Calculated properties

| Formula | Symmetry | Method | Average distance d_avg from La to the 8 nearest atoms [Å] |
|---|---|---|---|
| BiIn2LaO6 | Pmn21 | HSE06 | 2.605 |